Calculations on La2O2Te (I4/mmm, tetragonal) (spin polarization neglected) with r2SCAN yield a ρ_calc of 6.47 g/cm³ and a cohesive energy per atom of 6.46 eV/atom. Calculations on CaFe2O4-type Y2SrO4 with a search for surface states (r2SCAN) yield a calculated surface electronic gap from a semilocal exchange-correlation functional of 3.63 eV. Calculations on GaSmTe2 (R-3m, rhombohedral) with r2SCAN+rVV10 yield a formation enthalpy of -1.07 eV/atom. With RPBE, we obtain for the (013) surface of Y2MnCo2 (Immm) (slab: large) a sulfur adsorption energy calculated with the RPBE functional of -3.172 eV. Calculations on Ru3Ca2O8 (C2/m, monoclinic) with r2SCAN yield a G-modulus of 47 GPa and a Young's modulus of 128 GPa. Calculations on Ru4PrSb12 (Im-3, cubic) with r2SCAN (remark: 4f moments left out) yield a total magnetic moment per atom of 0.00 μB per atom. With r2SCAN, we obtain for a (001)-oriented surface of HfGe2 (Cmcm, orthorhombic) a H2O adsorption energy ΔE_ads in the molecular state from r2SCAN of -1.04 eV. With r2SCAN+rVV10, we obtain for Sn3MgCu2S8 (R-3m, rhombohedral) (spin polarization neglected) a formation enthalpy of -0.69 eV/atom.